Simulation summary

Within RPBE, the Σ19 (116)[1-10] symmetric tilt grain boundary in CsCl-type RhAl (remark: not checked against measurements) is found to have an E_GB of 1.125 J m⁻².
Within r2SCAN+rVV10, a free-standing (101) film of 6 cation layers cut from polar orthorhombic (Pca21) HfO2 (polar axis c, bare) (remark: not checked against measurements; includes the effect of the field from its faces' net charge; it may have no barrier to the lower form; only metastable) is found to have an excess normal force per unit width per face along the 5.01 Å cell edge (positive in tension) of -2.07 N/m, an excess stress per surface transverse to the 5.01 Å cell edge (positive values tensile) of 4.44 N/m and an absolute excess shear stress per surface along the 5.01 Å lattice vector of 0.02 N/m.
Within RPBE//rev-vdW-DF2, the reaction Ta((CH3)3CN)(N(CH3)2)3(NH3)* → Ta((CH3)3CN)(N(CH3)2)3* + NH3* on N-terminated ε-TaN(10-11) is found to have an activation energy (E_a) relative to the adsorbed reactant state of 0.25 eV.
Within HSE06-D3(BJ)//r2SCAN+rVV10, the reaction O-H* + Hf(NMe2)4 → O-Hf(NMe2)3* + HNMe2 (Hf(NMe2)4 = tetrakis(dimethylamido)hafnium) at a full inhibitor layer of (dimethylamino)trimethylsilane (bound by SiMe3(NMe2) + H* → SiC3H9* + C2H7N; 2.7 per nm²) on a-WO3 surface (4.1 OH nm⁻²) representing the native oxide of tungsten (1.46 nm² supercell) (remark: not checked against measurements; a surface atom is drawn up, over an unknown barrier; from a constrained structure, not a true saddle; one patch of a glass that a learned potential made; the true top may be higher) is found to have a TS energy relative to separated reactants of 2.13 eV, an activation barrier from the adsorbed state of 2.89 eV and a shift of the transition-state energy by the inhibitor, inhibited less uninhibited surface, each at its best site of 3.38 eV.
Within B3LYP-D4/C-PCM, the second transition state in the aqueous cleavage of the Si-H bond of SiH(SiH3)2-H (a cluster model of silicon) by F⁻ (1 further explicit water, etchant at 1 mol/L, associative path; at this point: Si-H breaks and H transfer) is found to have a length of the Si–H bond to the leaving group of 2.447 Å and a magnitude of the imaginary vibrational frequency of 488 cm-1.
gaseous RuF2Cl⁻ (quintet, anion of: chlorodifluororuthenium) was studied in ωB97X-D3(BJ), where its harmonic wave number ν̃ of vibration 1 of 6 in order of increasing energy equals 66 cm-1, its harmonic wave number ν̃ of vibration 2 of 6 in order of increasing energy equals 74 cm-1, its harmonic wave number ν̃ of vibration 3 of 6 in order of increasing energy equals 111 cm-1, its harmonic wave number ν̃ of vibration 4 of 6 in order of increasing energy equals 291 cm-1, its harmonic wave number ν̃ of vibration 5 of 6 in order of increasing energy equals 479 cm-1 and its harmonic wave number ν̃ of vibration 6 of 6 in order of increasing energy equals 490 cm-1.
Within PBEsol on r2SCAN geometries, As on Si's site at the coherent twin boundary on (111) in Si in Fd-3m (charge +1) (remark: not checked against measurements) is found to have an E_seg at the site nearest the fault plane, negative for binding of -0.017 eV.
The Br_i defect in α-aluminum(III) oxide (at the lowest point of the migration energy curve) was studied in HSE06 (remark: not checked against measurements), where its Ω_rel for q = -1 with E_F at the valence-band maximum equals 27.7 Å^3 and its relaxation volume at charge -1, Fermi level at the bottom of the conduction band equals 19.5 Å^3.
The reaction MoCl5 → MoCl4* + Cl* at a full inhibitor layer of hexafluoroacetylacetone (enol) (bound by Hhfac → C5HO2F6* + ½ H2; 2.8 per nm²) on bare TiN(100) (1.78 nm² cell) was studied in rev-vdW-DF2//r2SCAN+rVV10 (remark: not checked against measurements; a product has no bond to the surface, and might desorb; other bonds change too), where its reaction energy from the separated reactants to the adsorbed products equals -0.70 eV.
Within ωB97M-V//ωB97X-D3(BJ), the gas-phase dissociation Ir(OMe)2 → Ir(OMe) + OCH3 (remark: not checked against measurements; a ground state's spin is unsure) is found to have a D_0 of 3.46 eV.
Within HISS, near-interface V_O in a SiO2/Si3N4 stack (2.7 Å deep in a-SiO2 from interface 1, bonded to 2 Si, for E_F at the valence band edge of a-Si3N4 and O2 molecules as the reservoir) (remark: one site in one model; not checked against measurements) is found to have a formation energy of the +2 charge state of 3.73 eV, a formation energy of the +1 charge state of 4.99 eV, a formation energy of the 0 charge state of 6.82 eV, a formation energy of the -1 charge state of 11.20 eV and a formation energy of the -2 charge state of 16.31 eV.
electron-impact dissociative attachment of FeF2(CO)3 gas forming FeF(CO)3 and F⁻ was studied in r2SCAN-D4//ωB97X-D3(BJ) (remark: not checked against measurements; a ground state's spin is unsure), where its thermochemical threshold E_th(0 K) equals 0.00 eV.
the gas-phase reaction Zr(N(CH3)2)4 + SiH(NH2)3 → ZrH(N(CH3)2)3 + Si(NH2)3(N(CH3)2) (second reactant: a molecular model of a hydride on nitride; surface modeled: silicon nitride) was studied in transition-state theory with Eckart tunneling on PW6B95-D3(BJ)//ωB97X-D3(BJ) (remark: not checked against measurements; another of the model's groups binds in the highest saddle, which may lie too low; overstated, as the saddle lies below the reactants), where its log10 of the high-pressure-limit rate constant (cm³ molecule⁻¹ s⁻¹) at 100 °C equals -13.8, its log10 of the high-pressure-limit rate constant (cm³ molecule⁻¹ s⁻¹) at 200 °C equals -13.3, its log10 of the high-pressure-limit rate constant (cm³ molecule⁻¹ s⁻¹) at 300 °C equals -13.8 and its log10 of the high-pressure-limit rate constant (cm³ molecule⁻¹ s⁻¹) at 400 °C equals -14.2.
initially bare wurtzite ZnO(10-10), after replacing 8.9 O per nm² by S (1.34 nm² cell) was studied in r2SCAN+rVV10 (remark: a rebuilt layer, which a real surface needn't reach), where its ΔV_vac relative to the unmodified surface, referenced to the bulk-like potential in the slab interior equals 0.73 eV.
Within r2SCAN+rVV10, Sc-substituted wurtzite GaN (25% of all cation sites) with neighboring c-plane cation layers filled one by one (stress: 0, cell: Ga36Sc12N48, polarization reversal path: lowest found without constraints, formula units switched: 48) (remark: not checked against measurements) is found to have a polarization reversal barrier of 86.9 meV per formula unit.
Within HSE06 on r2SCAN geometries, C2/m β-Ga2O3 with 4.17% Si-for-Ga substitution (1.6×10²¹ dopants per cm³) (neutral impurity under periodic boundary conditions, site surrounded by 4 O, site-symmetry group m (C_s), cell held at the undoped r2SCAN lattice, without spin-orbit coupling) (remark: not checked against measurements) is found to have a VBM shift upon doping, with host-core alignment of -0.047 eV, an unfolded spectral weight of the valence band maximum of 94 %, a fraction of the valence band edge state on silicon of 0.1 %, a doping-induced conduction band edge shift (aligned at the host cores) of -0.214 eV, a conduction-band-edge spectral weight after doping of 99 % and a CBM weight on Si of 1.1 %.
The As_N defect in β-trisilicon tetranitride in P6_3/m (charge -3, spin 1/2, on the N site with 3 Si at a mean 1.74 Å, about C1 symmetry, nucleus: Si with 3 N at 1.78 to 1.84 Å and 1 As at 2.33 Å, 2.33 Å from the atom with the most spin) was studied in HSE06 (remark: this charge is never the stable one), where its Voronoi atomic spin population ρ equals 0.167 electrons, its s-orbital spin population in the atom's PAW sphere equals 0.026 electrons, its p contribution to the site's PAW-sphere spin magnetisation equals 0.041 electrons and its d contribution to the site's PAW-sphere spin magnetisation equals 0.017 electrons.
An I atom (bonded to Si; one of 4 alike) of gaseous silicon tetraiodide (SiI4) (in the isolated-molecule limit) was studied in RPBE ΔSCF on r2SCAN+rVV10 geometries, where its iodine 3d5/2 ionisation energy referred to the vacuum level and calibrated against one measured line equals 626.42 eV and its I 3d5/2 binding energy minus that of I bonded to H in gaseous HI equals -1.14 eV.
a free-standing (011) film of 8 cation layers cut from polar orthorhombic (Pca21) ZrO2 (polar axis c, at +3% biaxial strain, with 1 × (OH⁻ added on the positive face and H⁺ added on the negative face) per 40 Å² cell) was studied in r2SCAN on r2SCAN+rVV10 geometries (remark: not checked against measurements), where its ΔE_bulk of the parent crystal at the same strain vs. the strain-free m-phase (P21/c) equals 99.3 meV per cation.
An ordered monolayer of the alkyne C6H10 (Ge-H* + R-C≡CH → Ge-CH=CHR*, R = butyl) on H-passivated Ge(100)-2×1 surface with H–Ge–Ge–H dimers (surface density 3.13 molecules per nm², 1 in each cell) was studied in rev-vdW-DF2, where its n(gauche) for the tail bonds equals 0 per cell, its mean count of surface attachment bonds equals 1 per molecule and its adsorbate–surface C–Ge bond length equals 1.96 Å.
An O atom (bonded to 1 In and 2 Ga; 3.79 Å from the defect) at interstitial H (charge +1; as a hydroxyl; nearest metals Zn at 2.3 Å, In at 2.5 Å, Zn at 2.8 Å, In at 2.9 Å and Zn at 3.1 Å) in amorphous InGaZnO4 quenched at 270 K/ps was studied in HSE06 on r2SCAN geometries (remark: such values missed their lab check; a learned potential made the glass), where its nuclear quadrupole coupling constant C_Q of ¹⁷O equals 4.06 MHz.
Within optB88-vdW//rev-vdW-DF2, the ligand-loss step Al(CH3CH(CH2)CH3)3F(ad) → Al(CH3CH(CH2)CH3)2F(ad) + CH3CH(CH2)CH3(ad) on the Al-terminated Al3Ti(110) slab (remark: this method puts whole depositions too far uphill) is found to have a reaction energy relative to isolated adsorbed species, without coadsorbate interactions of -0.02 eV.
Within r2SCAN-D4//PBE0-D3(BJ), the gas-phase reaction Ga(CF3)3 → Ga(CF3)2 + CF3 (remark: not checked against measurements) is found to have a bond strength as the dissociation enthalpy at T = 298 K of 261.6 kJ mol⁻¹.
Within PBEsol ΔSCF on r2SCAN+rVV10 geometries, an I atom (bonded to 3 Cu of the surface) of reacted HI (split into I (on Cu) and H (on Cu)) on pristine Cu(111) (at a coverage of 1.14/nm²) (remark: not checked against measurements; other products may be lower) is found to have a ΔBE(I 3d5/2) vs. I bonded to H in HI(g) (adsorbate-free surface work function Φ added) of -3.19 eV.